Task: estimate the GGA-PBEsol result for H diffusion along the Σ17 (410)[001] symmetric tilt grain boundary in fcc Cu (remark: the same calculation in r2SCAN missed its lab check).
Answer: energy penalty for substitutional occupancy by H relative to its most stable state there 0.43 eV and relative stability of the H interstitial (energy above the lowest-energy H state there) 0.00 eV